Calculated properties

At the PET-OMat-S (machine-learned potential) level, Ga₂AlB₃N₆ [P3m1] shows a formation energy per atom of -0.6 eV/atom.